Computed values

orthorhombic Li₃PSe₂S₂ in #42 by LDA => average electron effective mass 1.29 m0
bcc gold (111), 9.4 Å film by rSCAN => N(E) within ~0.2 eV of EF 0.311 states/eV per atom
trigonal Cr₂NCl (112̄0) in #156, 7.8 Å film by GGA-PBEsol (remark: doubtful) => N(E) within ~0.2 eV of EF 0.766 states/eV per atom
D022 vanadium trialuminide (100), 9.4 Å film by GGA-PBEsol => N(E) within ~0.2 eV of EF 0.643 states/eV per atom
monoclinic NiZnGa₄ (100) in #12, 10.0 Å film by GGA-PBEsol => surface energy γ 0.95 J/m²
CuAl6 in C2/m, (100) surface, 13.3 Å film by PBE+D2 (remark: doubtful: it includes the strain energy of another functional's geometry) => surface energy γ 1.29 J/m²
monoclinic Zr₃Si₃N₈ in #6 by PW91 => computed energy gap 1.95 eV
orthorhombic HfZrTiN₃ in #44 by PET-MAD-S 1.6 (machine-learned potential) => G_VRH 136.3 GPa, polycrystalline Young's modulus (Hill) 340.1 GPa